Computed values

[HSE06] o-HfO₂ (space group Pca2₁), Si at the Hf position, charge -1, spin 1/2, about C1 symmetry, nucleus: O with 1 Si at 1.68 Å and 2 Hf at 2.17 to 2.22 Å, 1.68 Å from the atom with the most spin (remark: the electron may be partly the host's own; the sign means little, as η is near 1): e²qQ/h for ¹⁷O = 3.26 MHz, η = 0.99